Calculated properties

## amorphous InGaZnO4 with 6.9 OH per nm², band of the In-O stretch of O bonded to two Ga and In (mixed with the Ga-O stretch of O bonded to two Ga and In; skeletal bend at Ga bonded to five O; one mode per cell) at the reacting site before the step O-GaMe2* + H2O → O-GaMe(OH)* + CH4 (earlier: GaMe3 binds at O-H and loses Me as CH4), 1.2 nm² cell
r2SCAN+rVV10 results
remark: not checked against measurements; one small patch, and a learned potential made the glass
IR intensity per cell from the dynamic dipole normal to the surface: 110 km/mol

## SiO2(101) (α-cristobalite, 4.9 single silanols/nm²), band of the antisymmetric C-H stretch of CH3 bonded to Mo (one mode per cell) at the reacting site after the step O-MoCl4* + AlMe3 → O-MoMeCl3* + AlMe2Cl (earlier: MoCl5 binds at O-H and loses Cl as HCl), 1.6 nm² surface cell
r2SCAN+rVV10 results
remark: not checked against measurements; the product may have lower forms
IR intensity per cell from the dynamic dipole normal to the surface: 0.0 km/mol

## bare (0001) facet of β-phase Si3N4, band of the antisymmetric C-H stretch of CH3 bonded to N (the 2nd highest in wavenumber of 3 such; one mode per cell) at the reacting site after the step SiMe3(NMe2) → SiMe3* + NMe2*, 1.5 nm² surface cell
PBEsol results
remark: not checked against measurements; the product may have lower forms; rough, from few k-points
in-plane infrared intensity I_x + I_y per cell: 15 km/mol

## Si(001)-(2×1):Cl surface (termination intact outside the sites involved), band of the antisymmetric Si-Cl stretch of Cl bonded to Si (one mode per cell) at the reacting site after the step SiHCl3(g) → SiHCl2* + Cl* (at the two atoms of one dimer (bare Si and bare Si)), 2.4 nm² surface cell
PBEsol results
remark: not checked against measurements; the product may have lower forms
IR intensity per cell from the dynamic dipole normal to the surface: 0.0 km/mol

## pristine α-Al2O3(0001), band of the rock of CH3 bonded to Si (mixed with the Si-C stretch of CH3 bonded to Si; antisymmetric Si-C stretch of CH3 bonded to Si; the 4th highest in wavenumber of 4 such; 2 modes per cell) at the reacting site after the step SiMe3Cl → SiMe3* + Cl*, 1.4 nm² surface cell
PBEsol results
remark: not checked against measurements; other bonds also changed, which the equation doesn't show; the product may have lower forms
IR intensity per cell from the dynamic dipole normal to the surface: 2.4 km/mol

## clean Ru(0001) surface, band of the C-H stretch of CH3 bonded to Si (the lower in wavenumber of 2 such; one mode per cell) at the reacting site after the step SiMe3* → SiMe2* + Me* (earlier: SiMe3(NMe2) dissociates at its bond to NMe2), 1.0 nm² surface cell
PBEsol results
remark: not checked against measurements; the product may have lower forms
IR intensity per cell from the dynamic dipole normal to the surface: 0.3 km/mol

## bare Ir(111), band of the bend of IrH bonded to 9 Ir (the lower in wavenumber of 2 such; one mode per cell) at the reacting site before the step Me* + H* → CH4 (earlier: CH4 dissociates at a bond to H), 1.0 nm² cell
r2SCAN+rVV10 results
remark: not checked against measurements
IR intensity per cell from the dynamic dipole normal to the surface: 0.0 km/mol

## clean Mo(110) surface, band of the C-H stretch of CH3 bonded to three Mo (the 2nd highest in wavenumber of 3 such; one mode per cell) at the reacting site after the step InMe3 → InMe2* + Me*, 1.1 nm² surface cell
PBEsol results
remark: not checked against measurements; the product may have lower forms
IR intensity per cell from the dynamic dipole normal to the surface: 0.1 km/mol